crystal, system, functional, remark, result
RuO adsorbed on Ru(0001) precovered with 3.9 CO per nm², 1.02 nm² cell, optB88-vdW//rev-vdW-DF2, the same calculation in rev-vdW-DF2 missed its lab check on clean surfaces, formation energy referenced to solid Ru and gas-phase H2O and H2 1.13 eV; change in E_ads with respect to the pristine surface (positive = less strongly bound) 0.05 eV
O interstitial in amorphous In-Zn-O (In:Zn = 1:2), "at a site where it rests at charge 0 as a peroxide ion, with O bonded to Zn at 2.05 Å, Zn at 2.05 Å, Zn at 2.09 Å, and O bonded to Zn at 2.04 Å, In at 2.19 Å, Fermi level at the conduction band minimum, against ½O2", r2SCAN, "a learned potential made the glass; not checked against measurements, and a related check on crystals missed; one site in one model", energy of formation for charge state 0 0.58 eV; energy of formation for charge state -2 -0.48 eV
Ti(CH2)(CH3)Cp2 adsorbed on Al-terminated Al3Ti(110), -, RPBE//rev-vdW-DF2, the same calculation in rev-vdW-DF2 missed its lab check, formation energy referenced to solid Ti and gas-phase CH4 and H2 13.95 eV
atomic H adsorbed on Si-terminated tetragonal MoSi2(112) precovered with 16.9 F per nm², 1.24 nm² cell, r2SCAN+rVV10//rev-vdW-DF2, the same calculation in rev-vdW-DF2 missed its lab check on clean surfaces; the surface itself rearranges; may include a further rebuilding of the surface, "ΔE_form, H2(g) reference -0.11 eV; change in E_ads with respect to the pristine surface (positive = less strongly bound) 0.51 eV"
Mo(110) with adsorbed AlHF, -, RPBE//rev-vdW-DF2, "the same calculation in rev-vdW-DF2 missed its lab check; some starts fell apart, so it may be short-lived", formation energy from bulk Al and gaseous HF -2.50 eV
flake-C10 adsorbed on Ir(211), flake-C10: two fused rings of six bare carbon atoms, rev-vdW-DF2, this method missed its lab check, ΔE_f [CH4(g)/H2(g) reference] 15.71 eV
Co/Si-terminated CoSi(100) with adsorbed CH3CCHCCH3, -, RPBE//rev-vdW-DF2, the same calculation in rev-vdW-DF2 missed its lab check, ΔE_f [CH4(g)/H2(g) reference] 6.25 eV
Al(N(CH3)3) adsorbed on Rh(111) precovered with 11.9 AlF per nm², 1.01 nm² surface supercell, RPBE//rev-vdW-DF2, "the same calculation in rev-vdW-DF2 missed its lab check on clean surfaces; the layer rearranges into a higher form than its reference, and a lower one may exist; the search may have missed a lower arrangement of the layer", "E_form using solid Al and CH4, NH3 and H2 gases as references 5.44 eV; change in E_ads with respect to the pristine surface (positive = less strongly bound) 4.03 eV"
CH3CNCH3 adsorbed on Co/Si-terminated CoSi2(110), -, RPBE//rev-vdW-DF2, the same calculation in rev-vdW-DF2 missed its lab check, "formation energy taking CH4(g), NH3(g) and H2(g) as reference states 3.23 eV"
F on O's site in amorphous In-Ga-Zn oxide (In:Ga:Zn = 3:2:1), "at an O site originally bonded to Ga at 2.00 Å, In at 2.15 Å, In at 2.17 Å, In at 2.23 Å, Fermi level at the conduction band minimum, against ½F2 and ½O2", DD-PBE0, a learned potential made the glass; not checked against measurements; one site in one model; includes a lasting rearrangement of the glass, energy of formation for charge state -1 -0.10 eV
an O vacancy holding one H in amorphous In-Zn oxide (In:Zn = 5:1), "mean over 6 sites with 4 In around the site, Fermi level at the conduction band minimum, against ½O2 and ½H2", HSE06, a learned potential made the glass; not checked against measurements, energy of formation for charge state +1 2.54 eV
O at an interstitial site in amorphous In-Ga-Zn oxide (In:Ga:Zn = 2:1:2 at. ratio), "at a site where it rests at charge 0 as a peroxide ion, with O bonded to Ga at 2.12 Å, In at 2.23 Å, and O bonded to Ga at 1.94 Å, Zn at 1.97 Å, Fermi level at the conduction band minimum, against ½O2", HISS, "a learned potential made the glass; not checked against measurements, and a related check on crystals missed; a single hole may be bound too weakly; one site in one model", energy of formation for charge state -1 0.46 eV
SiH3SiHSiH3 adsorbed on Ni/Si-terminated NiSi(010) (axes b < a < c), -, rev-vdW-DF2, "this method missed its lab check; the surface itself rearranges; a bond is so stretched that an adsorbate may be little more than its pieces; some starts fell apart, so it may be short-lived", ΔE_f [SiH4(g)/H2(g) reference] -1.92 eV
peroxide-type STH defect (q = +2) in a-InGaZnO (In/Ga/Zn = 2/1/3), "on atoms within a few Å of an O site at the top of the valence band, originally bonded to Zn at 1.89 Å, Zn at 1.92 Å, Zn at 1.96 Å, In at 2.11 Å, Fermi level at the conduction band minimum, against the perfect film", HISS, "a learned potential made the glass; not checked against measurements, and a related check on crystals missed; one site in one model", energy of formation for charge state +2 3.22 eV
O vacancy near the interface of amorphous HfO2 on monolayer WS2, "3.2 Å deep in amorphous HfO2 from interface 1, site coordinated to 3 Hf, E_F = 0 measured from the VBM of 1L WS2, molecular O2 reference", HISS, one site in one model; a lower structure may be missing; not checked against measurements, formation energy for a defect charge of +2 1.96 eV
an O vacancy in amorphous InGaZnO4 (cooled at 270 K/ps), "mean over 5 sites with 1 In + 1 Ga + 2 Zn around the O site, Fermi level at the conduction band minimum, against ½O2", HSE06, "a learned potential made the glass; not checked against measurements; some of its traps are shallow in r2SCAN, and may ionise in a larger cell", energy of formation for charge state 0 3.85 eV
nitrogen substituting for oxygen in amorphous indium gallium oxide with In:Ga = 1:1, "mean of 9 sites, defect anion surrounded by 1 In and 2 Ga, Fermi energy at the conduction band edge, with respect to 1/2 N2 and 1/2 O2", HSE06, "a learned potential made the glass; not checked against measurements, and a related check on crystals missed; a single hole may be bound too weakly", energy of formation for charge state 0 4.67 eV
adsorbed CH2CHCH on Si-terminated TaSi2(10-12), -, rev-vdW-DF2, this method missed its lab check, ΔE_f [CH4(g)/H2(g) reference] 2.38 eV
CH3C on Si-terminated C54-TiSi2(111), -, RPBE//rev-vdW-DF2, the same calculation in rev-vdW-DF2 missed its lab check, ΔE_f [CH4(g)/H2(g) reference] 2.60 eV
Co(0001) with adsorbed CH3CH(CH)NC(CH3)N, -, rev-vdW-DF2, this method missed its lab check, "formation energy taking CH4(g), NH3(g) and H2(g) as reference states 4.51 eV"
chlorine substituting for oxygen in amorphous indium zinc oxide with In:Zn = 1:3, "former O site (4 × Zn, originally 1.92, 1.96, 1.99, 2.02 Å), E_F at CB edge, vs. 1/2 Cl2 and 1/2 O2", r2SCAN, a learned potential made the glass; not checked against measurements; one site in one model; includes a lasting rearrangement of the glass, energy of formation for charge state +1 0.25 eV
CH2NHC adsorbed on Ni-terminated δ-Ni2Si(100) (axes b < a < c), -, r2SCAN+rVV10//rev-vdW-DF2, the same calculation in rev-vdW-DF2 missed its lab check, "formation energy taking CH4(g), NH3(g) and H2(g) as reference states 3.46 eV"
CH2NCH adsorbed on Cu(111), -, RPBE//rev-vdW-DF2, the same calculation in rev-vdW-DF2 missed its lab check, "formation energy taking CH4(g), NH3(g) and H2(g) as reference states 4.91 eV"
interstitial F in amorphous In-Ga-Zn oxide (In:Ga:Zn = 5:1:3), "at a site where it rests at charge -1 as a fluoride ion, with F bonded to In at 2.14 Å, Zn at 2.21 Å, Fermi level at the conduction band minimum, against ½F2", r2SCAN, a learned potential made the glass; not checked against measurements; one site in one model, energy of formation for charge state -1 -2.87 eV
H_i in the interfacial region of Si4O5N2 on Si(001), "2.4 Å into the Si from interface 1, bonded to 2 Si at charge +1, bonded to 1 Si at charge -1, Fermi level at the VBM of Si, against H2 molecules", r2SCAN, one site in one model; its depth differs with its charge; not checked against measurements, formation energy for a defect charge of +1 0.83 eV; formation energy for a defect charge of -1 2.03 eV
Al(Me-amd)(CH3) adsorbed on Al/Co-terminated CoAl(110), "Me-amd: N,N'-dimethylacetamidinate", r2SCAN+rVV10//rev-vdW-DF2, the same calculation in rev-vdW-DF2 missed its lab check; the slab's lower magnetic state isn't used, "E_form using solid Al and CH4, NH3 and H2 gases as references 2.52 eV"
Mo(HBr)(NH2)Br/β-Mo2N(001) (mixed Mo/N termination), -, optB88-vdW//rev-vdW-DF2, "the same calculation in rev-vdW-DF2 missed its lab check; some starts fell apart, so it may be short-lived", "E_form using solid Mo and HBr, NH3 and H2 gases as references -2.93 eV"
Ta(NH2)I4_ad on N-term. ε-TaN(10-11), -, optB88-vdW//rev-vdW-DF2, "the same calculation in rev-vdW-DF2 missed its lab check; some starts fell apart, so it may be short-lived", "E_form using solid Ta and HI, NH3 and H2 gases as references -9.34 eV"
interstitial O2 in amorphous InGaZnO_x (In:Ga:Zn = 1:3:6), "void-adjacent site where it sits as triplet O2 in charge state 0, neither O bonded to a metal, E_F at the CBM, relative to O2 gas", DD-PBE0, "a learned potential made the glass; not checked against measurements, and a related check on crystals missed; without dispersion; one site in one model", energy of formation for charge state 0 0.99 eV
F occupying the oxygen site in amorphous 10:1:1 In-Ga-Zn oxide, "averaged across sites, E_F at the CBM, relative to half the F2 and half the O2 energies", HSE06, "a learned potential made the glass; not checked against measurements; the sites that gave a value needn't be typical; some sites trap no further electrons; some of its traps are shallow in r2SCAN, and may ionise in a larger cell", energy of formation for charge state -1 0.89 eV
missing O atom near the interface of amorphous HfO2 with amorphous InGaZnO4, "2.8 Å deep in a-InGaZnO4 from interface 2, bonded to 1 Ga, 2 In and 1 Zn, for E_F at the valence band edge of a-InGaZnO4 and O2 molecules as the reservoir", HISS, one site in one model; not checked against measurements, formation energy for a defect charge of 0 4.33 eV
interstitial H near the interface of nitrided SiO2 on the polar faces of 4H-SiC, "1.0 Å into the 4H-SiC from interface 1, the Si face, (0001), of 4H-SiC against nitrided SiO2, bonded to 1 C + 1 Si at charge +1, bonded to 2 Si at charge -1, Fermi level at the VBM of 4H-SiC, against H2 molecules", r2SCAN, one site in one model; not checked against measurements, formation energy for a defect charge of +1 0.52 eV; formation energy for a defect charge of 0 2.29 eV